| Formula | Case | Theory | Remark | Result |
|---|---|---|---|---|
| ligand-exchange pathway from RhCl(PF3)2 + Zn(C2H5)2 to Rh(C2H5)(PF3)2 + Zn(C2H5)Cl in the gas phase | - | r2SCAN-D4//ωB97X-D3(BJ) | not checked against measurements | reaction enthalpy at 298 K -94.5 kJ/mol |
| gas-phase reaction CFCOH → CFCO + H | - | ωB97M-V//PBE0-D3(BJ) | - | reaction enthalpy at 298 K 272.8 kJ/mol |
| ligand-exchange pathway from RhCl(CO)2 + BH3 to RhH(CO)2 + BH2Cl in the gas phase | - | PW6B95-D3(BJ)//ωB97X-D3(BJ) | not checked against measurements | reaction enthalpy at 298 K -18.0 kJ/mol |
| addition MoO2F2(g) + SiH4(g) → MoO(SiH3)(OH)F2(g) | - | ωB97M-V//ωB97X-D3(BJ) | not checked against measurements | reaction enthalpy at 298 K 39.7 kJ/mol; Gibbs energy of reaction at 100 °C and 1 bar 84.4 kJ/mol; Gibbs energy of reaction at 200 °C and 1 bar 96.4 kJ/mol; Gibbs energy of reaction at 300 °C and 1 bar 108.0 kJ/mol; Gibbs energy of reaction at 400 °C and 1 bar 119.5 kJ/mol |
| gas-phase reaction LuEt3 → LuHEt2 + C2H4 | - | ωB97M(2)//PBE0-D3(BJ) | not checked against measurements | reaction enthalpy at 298 K 117.9 kJ/mol |
| gas-phase reaction SiH3(iBu) → SiH2 + isobutane | - | ωB97M(2)//PBE0-D3(BJ) | - | reaction enthalpy at 298 K 220.1 kJ/mol |
| the gas-phase reaction Si(CH3)3(OCH3) + Si(OH)(OSiH3)3 → Si(OH)(CH3)3 + Si(OCH3)(OSiH3)3 | second reactant: a molecular model of a lone silanol; surface modeled: silica | r2SCAN-D4//ωB97X-D3(BJ) | not checked against measurements | reaction enthalpy at 298 K -1.2 kJ/mol |
| gas-phase reaction Si2Cl6 + NH3 → Si(SiCl3)Cl2(NH2) + HCl | - | ωB97M-V//PBE0-D3(BJ) | - | reaction enthalpy at 298 K 20.1 kJ/mol; Gibbs energy of reaction at 298 K and 1 bar 14 kJ/mol; Gibbs energy of reaction at 500 K and 1 bar 10 kJ/mol; Gibbs energy of reaction at 700 K and 1 bar 5 kJ/mol |
| the gas-phase silylation MoF5 + SiH4 → Mo(SiH3)F4 + HF | - | CCSD(T)//ωB97X-D3(BJ) | not checked against measurements | reaction enthalpy at 298 K 55.5 kJ/mol |
| gas-phase reaction Rh(acnac)3 + H2 → RhH(acnac)2 + Hacnac | acnac: 4-methylamino-3-penten-2-onato | PBE0-D3(BJ) | not checked against measurements | reaction enthalpy at 298 K 50.2 kJ/mol; reaction entropy at 298 K and 1 bar 116 J/(mol K) |
| gas-phase oxidative addition Rh(acac)(cod) + HCl → RhH(acac)(cod)Cl | acac: acetylacetonate, cod: 1,5-cyclooctadiene | PBE0-D3(BJ)//ωB97X-D3(BJ) | the same calculation in ωB97M-V missed its lab check on transition metals' reaction enthalpies; a species has a lower, rearranged form | reaction enthalpy at 298 K 6.1 kJ/mol |
| gas-phase reaction Mo(C6H6)2 → Mo(C6H6) + C6H6 | - | PBE0-D3(BJ) | not checked against measurements | reaction enthalpy at 298 K 339.5 kJ/mol; reaction entropy at 298 K and 1 bar 176 J/(mol K) |
| the gas-phase reaction B(nPr)3 → BH(nPr)2 + propene | - | r2SCAN-D4//PBE0-D3(BJ) | not checked against measurements | reaction enthalpy at 298 K 125.0 kJ/mol |
| the gas-phase ligand exchange HfI4 + BH3 → HfHI3 + BH2I | - | ωB97M-V//ωB97X-D3(BJ) | not checked against measurements | reaction enthalpy at 298 K 111.9 kJ/mol; Gibbs energy of reaction at 100 °C and 1 bar 97.2 kJ/mol; Gibbs energy of reaction at 200 °C and 1 bar 92.6 kJ/mol; Gibbs energy of reaction at 300 °C and 1 bar 87.7 kJ/mol; Gibbs energy of reaction at 400 °C and 1 bar 82.7 kJ/mol |
| the gas-phase reaction Si(NEt2)4 → Si(NHEt)(NEt2)3 + C2H4 | - | r2SCAN-D4//PBE0-D3(BJ) | not checked against measurements | reaction enthalpy at 298 K 75.9 kJ/mol |
| gas-phase reaction Ge2H6 → GeH2 + GeH4 | - | ωB97M(2)//PBE0-D3(BJ) | not checked against measurements | reaction enthalpy at 298 K 180.3 kJ/mol |
| gas-phase abstraction Si(CH3)3(N(CH3)2) + OH → Si(CH3)3(N(CH2)(CH3)) + H2O | - | PBE0-D3(BJ)//ωB97X-D3(BJ) | - | reaction enthalpy at 298 K -113.5 kJ/mol |
| the gas-phase reaction Al(OMe)3 + NH3 → Al(NH2)(OMe)2 + MeOH | - | CCSD(T)//PBE0-D3(BJ) | not checked against measurements | reaction enthalpy at 298 K 43.8 kJ/mol |
| the gas-phase addition MoOCl3 + SiH4 → Mo(SiH3)(OH)Cl3 | - | PW6B95-D3(BJ)//ωB97X-D3(BJ) | not checked against measurements | reaction enthalpy at 298 K 47.8 kJ/mol |
| gas-phase reaction PH2(OH) → PH + H2O | - | ωB97M(2)//PBE0-D3(BJ) | not checked against measurements | reaction enthalpy at 298 K 203.0 kJ/mol |
| the gas-phase reaction RuOF3 → RuOF2 + F | - | ωB97M-V//PBE0-D3(BJ) | not checked against measurements; a ground state's spin is unsure | reaction enthalpy at 298 K 285.4 kJ/mol |
| gas-phase reaction PH2(OtBu) → PH2(OH) + Me2C=CH2 | - | ωB97M-V//PBE0-D3(BJ) | not checked against measurements | reaction enthalpy at 298 K 67.8 kJ/mol; Gibbs energy of reaction at 298 K and 1 bar 15 kJ/mol; Gibbs energy of reaction at 500 K and 1 bar -21 kJ/mol; Gibbs energy of reaction at 700 K and 1 bar -57 kJ/mol |
| the gas-phase reaction TaMe5 + H2S → TaMe4(SH) + CH4 | - | ωB97M-V//PBE0-D3(BJ) | not checked against measurements | reaction enthalpy at 298 K -124.3 kJ/mol; Gibbs energy of reaction at 298 K and 1 bar -125 kJ/mol; Gibbs energy of reaction at 500 K and 1 bar -125 kJ/mol; Gibbs energy of reaction at 700 K and 1 bar -125 kJ/mol |
| gas-phase reaction Si(NMe2)3(StBu) → Si(NMe2)3(SH) + Me2C=CH2 | - | ωB97M-V//PBE0-D3(BJ) | not checked against measurements | reaction enthalpy at 298 K 66.6 kJ/mol; Gibbs energy of reaction at 298 K and 1 bar 6 kJ/mol; Gibbs energy of reaction at 500 K and 1 bar -37 kJ/mol; Gibbs energy of reaction at 700 K and 1 bar -78 kJ/mol |
| the gas-phase reaction Y(NEtMe)3 → Y(NHMe)(NEtMe)2 + C2H4 | - | r2SCAN-D4//PBE0-D3(BJ) | not checked against measurements | reaction enthalpy at 298 K 91.1 kJ/mol |
| gas-phase reaction Si(vinyl)4 → SiH(vinyl)3 + C2H2 | - | CCSD(T)//PBE0-D3(BJ) | not checked against measurements | reaction enthalpy at 298 K 175.7 kJ/mol |
| gas-phase reaction Al(CH3CH(CH2)CH3)I2 → AlI2 + CH3CH(CH2)CH3 | - | rev-vdW-DF2//PBE0-D3(BJ) | not checked against measurements | reaction enthalpy at 298 K 293.6 kJ/mol |
| gas-phase reaction Si(CH3)3(OCH3) + Si(OH)(CH3)(OSiH3)2 → Si(CH3)(OSiH3)2(OSi(CH3)3) + CH3OH | second reactant: a molecular model of a silanol beside a methyl; surface modeled: a low-k organosilicate | PW6B95-D3(BJ)//ωB97X-D3(BJ) | not checked against measurements | reaction enthalpy at 298 K -30.9 kJ/mol |
| gas-phase reaction Al(N(CH3)2)2Cp → Al(CH3NCH2)Cp + HN(CH3)2 | - | CCSD(T)//PBE0-D3(BJ) | not checked against measurements | reaction enthalpy at 298 K 247.2 kJ/mol |
| gas-phase reaction cyclo[C(O)CH2CHCHCHCHCHCH] → cyclo[C(O)CHCHCHCHCHCHCH] + H | - | optB88-vdW//PBE0-D3(BJ) | a species has a lower, rearranged form | reaction enthalpy at 298 K 346.1 kJ/mol |
| gas-phase reaction Hf(CH3O)(MeCp)2(CH3) + Si(NH2)4 → Hf(NHSi(NH2)3)(CH3O)(MeCp)2 + CH4 | second reactant: a molecular model of an amino group; surface modeled: silicon nitride | PW6B95-D3(BJ)//ωB97X-D3(BJ) | not checked against measurements | reaction enthalpy at 298 K -106.0 kJ/mol |
| reaction of AlCl3 with HI to form AlCl2I and HCl in the gas phase | - | ωB97M-V//ωB97X-D3(BJ) | - | reaction enthalpy at 298 K 13.5 kJ/mol; Gibbs energy of reaction at 100 °C and 1 bar 10.6 kJ/mol; Gibbs energy of reaction at 200 °C and 1 bar 10.0 kJ/mol; Gibbs energy of reaction at 300 °C and 1 bar 9.3 kJ/mol; Gibbs energy of reaction at 400 °C and 1 bar 8.7 kJ/mol |